Simulation summary

crystal  space group  functional  electron effective mass [m_e]
ordered In0.5Ga0.5S  P-3m1, trigonal  PBEsol+D3  0.16